Computed values

a-InGaZnO<sub>4</sub> obtained at a quenching rate of 270 K ps⁻¹, O atom (bonded to 3 In and 1 Ga; 2.74 Å from the defect) at an O vacancy holding one H (charge +1; as H on metal; the missing O was bonded to 2 In and 1 Ga; nearest metals Ga at 1.9 Å, In at 2.1 Å, In at 2.5 Å, Ga at 3.5 Å and In at 3.5 Å) | r2SCAN (remark: not checked against measurements; a learned potential made the glass; without the cell's charged background, about 0.2 eV higher per unit of positive charge; with the core hole its sign may differ) | initial-state O 1s core-level shift (CLS) from the mean O binding energy in the defect-free film: 0.24 eV | initial-state chemical shift of the O 1s XPS binding energy from the same atom's defect-free value: 0.26 eV